| compound | symmetry | method | remark | result |
|---|---|---|---|---|
| Cu3S2F2 | No. 14 | DFT (r2SCAN) | - | copper 3d density of states at the Fermi energy per eV per copper atom 0.16; sulfur 3p density of states at the Fermi energy per eV per sulfur atom 0.27; fluorine 2p density of states at the Fermi energy per eV per fluorine atom 0.041 |
| Ca2Ga3Al | Fmmm | DFT (r2SCAN) | - | Ga–Ga nearest-neighbor distance 2.46 angstrom; Ga–Al nearest-neighbor distance 2.49 angstrom; Ca–Ga nearest-neighbor distance 3.27 angstrom; Ca–Al nearest-neighbor distance 3.30 angstrom |
| Na2Mn2TiS6 | C2/m | DFT (r2SCAN) | - | magnetization M 0.00 μB/atom |
| U2LaO7 | No. 11 | r2SCAN+U | - | net spin magnetisation including spin-orbit coupling 0.92 μB per formula unit |
| Ru3MoTi4 | No. 123 | DFT (r2SCAN) | - | titanium 3d density of states at the Fermi energy per eV per titanium atom 0.43; molybdenum 4d density of states at the Fermi energy per eV per molybdenum atom 1.30; ruthenium 4d density of states at the Fermi energy per eV per ruthenium atom 0.24 |
| CaAg3Al2 | P6/mmm | DFT (r2SCAN) | - | wavelength of the dip in reflectivity 410 nm; reflectance at the dip minimum 46 % |
| Bi4O5Br2 | No. 4 | DFT (r2SCAN) | - | DOS effective mass md* of the conduction band 0.70 mₑ; 300 K effective density of conduction-band states NC 1.5e+19 cm^-3; spacing of the two lowest CBs 0.17 eV; effective mass of a hole (m*h) 9.6 mₑ; m*_DOS,h 12 mₑ; Nv at 300 K 1.1e+21 cm^-3 |
| Cu3Zn2 | C2/m | DFT (r2SCAN) | metallic, and in good metals electrons carry most of the heat | bulk/shear modulus ratio 3.22; longitudinal elastic wave velocity (vl) 4.75 km s⁻¹; transverse elastic wave velocity vt 2.22 km s⁻¹; average elastic wave velocity vm 2.50 km s⁻¹; Debye temp. 323 K; κph,min 0.96 W/m-K |
| Ni6MoSb | No. 25 | DFT (r2SCAN) | - | Drude plasma frequency 3.14 eV; root-mean-square Fermi velocity 2.45 ×10⁵ m/s; ρλ 13.3 ×10⁻¹⁶ Ω m²; lowest plasma frequency ωp 2.57 eV; highest plasma frequency ωp in any direction 3.73 eV; ρλ product along the best axis 9.38 ×10⁻¹⁶ Ω m² |
| Ga5Pd3Ca2 | No. 72 | DFT (r2SCAN) | - | absorption cross section per particle volume (C_abs/V) for a small sphere immersed in water, 400 to 700 nm 26 μm²/μm³; absorption cross section per particle volume (C_abs/V) for a small sphere immersed in water, 700 to 1350 nm 4.4 μm²/μm³ |
| C26H22N4O10Zn2 | No. 2 | r2SCAN+rVV10 | - | in-plane effective electron mass m*e,∥ 18 mₑ; DOS effective mass md* of the conduction band 8.1 mₑ; 300 K effective density of conduction-band states NC 5.8e+20 cm^-3; spacing of the two lowest CBs 0.01 eV; effective mass of a hole (m*h) 11 mₑ; in-plane mh* 13 mₑ |
| Al2InY6 | No. 71 | DFT (r2SCAN) | - | avg. Bader charge (Y) 1.11 e; avg. Bader charge (In) -2.45 e; avg. Bader charge (Al) -2.09 e |
| RhNiMg | No. 74 | DFT (r2SCAN) | - | formation energy -0.25 eV/atom |
| Al4Ce | No. 139 | DFT (r2SCAN) | - | number of electrons in occupied 5d states per Ce atom 2.3; centre of gravity of the occupied Ce 5d states with respect to the Fermi energy -2.46 eV; number of electrons in occupied 4f states per Ce atom 1.2; centre of gravity of the occupied Ce 4f states with respect to the Fermi energy -0.53 eV; number of electrons in occupied 3p states per Al atom 2.1; centre of gravity of the occupied Al 3p states with respect to the Fermi energy -3.56 eV |
| AcTlTe2 | No. 166 | r2SCAN+rVV10 | - | average QTAIM atomic volume of Tl 33.5 Å3; average QTAIM atomic volume of Ac 27.8 Å3; average QTAIM atomic volume of Te 48.8 Å3 |
| CdSrRb2F6 | No. 225 | hybrid DFT (HSE06) | - | calculated electronic band gap 6.77 eV |
| Pt9ZrSb2 | No. 123 | DFT (r2SCAN) | - | maximum ρλ over the transport axes 28.2 ×10⁻¹⁶ Ω m² |
| YbNa4Si2Te6 | No. 5 | r2SCAN+rVV10 | - | number of electrons in occupied 5d states per Yb atom 1.6; number of electrons in occupied 4f states per Yb atom 13.9; centroid of the occupied Yb 4f PDOS (E_VBM = 0) -0.02 eV; number of electrons in occupied 3p states per Si atom 2.5; number of electrons in occupied 5s states per Te atom 1.7; centroid of the occupied Te 5s PDOS (E_VBM = 0) -12.00 eV |
| Cu2Pd5Hf | No. 139 | DFT (r2SCAN) | - | magnitude of e²qQ/h at the Cu site 0.691 MHz; frequency of the uppermost Cu NQR line 0.346 MHz |
| SnPt2Y | No. 11 | DFT (r2SCAN) | - | atomic volume 20.2 A^3/atom |
| Al3Pr2Ge4 | No. 64 | DFT (r2SCAN) | - | Im ε_inter at ħω = 3 eV 23; Im ε_inter at ħω = 5 eV 8.3 |
| Ga2Au8Sc | No. 12 | DFT (r2SCAN) | - | density of states at the Fermi energy 0.19 per eV per atom |
| Sn2RhBaGe | No. 107 | DFT (r2SCAN) | - | average QTAIM atomic volume of Ba 25.9 Å3; average QTAIM atomic volume of Rh 23.4 Å3; average QTAIM atomic volume of Sn 25.1 Å3; average QTAIM atomic volume of Ge 24.3 Å3 |
| Zr3Rh2PdZnAl2 | Amm2 | DFT (r2SCAN) | - | zirconium 4d density of states at the Fermi energy per eV per zirconium atom 0.67; rhodium 4d density of states at the Fermi energy per eV per rhodium atom 0.31; palladium 4d density of states at the Fermi energy per eV per palladium atom 0.17; zinc 3d density of states at the Fermi energy per eV per zinc atom 0.008; aluminum 3p density of states at the Fermi energy per eV per aluminum atom 0.48 |
| BaSiO3 | P-1 | DFT (r2SCAN) | - | splitting of the top two valence bands 0.05 eV |
| strontium tungstate | No. 36 | DFT (r2SCAN) | - | mh* along a 1.3 mₑ; hole effective mass along c 16 mₑ |
| CaRbCsH4 | No. 107 | DFT (r2SCAN) | - | mh* (ab plane) 1.1 mₑ; hole effective mass along c 7.7 mₑ |
| Mo6W5Ta | No. 71 | DFT (r2SCAN) | - | shear elastic modulus 139 GPa; Young's modulus E 359 GPa; transverse contraction ratio 0.29; mass per unit volume 14.6 g cm⁻³; K 288 GPa; AU 0.14 |
| Tl2Hg(SeO3)2 | R-3m | DFT (r2SCAN) | - | ΔE_hull 7 meV atom⁻¹; cohesive energy per atom 3.24 eV/atom; mass per unit volume 7.48 g cm⁻³; spin-orbit-corrected formation energy per atom -0.768 eV/atom |
| ZnRh14Fe | No. 38 | DFT (r2SCAN) | - | density of states at the Fermi energy 1.18 per eV per atom |
| Cs2SrCaI6 | Fm-3m | r2SCAN+rVV10 | - | formation energy -1.84 eV/atom |
| USc2Cs2S6 | No. 12 | r2SCAN+rVV10 | - | average QTAIM atomic volume of Cs 36.3 Å3; average QTAIM atomic volume of Sc 10.3 Å3; average QTAIM atomic volume of U 19.4 Å3; average QTAIM atomic volume of S 31.6 Å3 |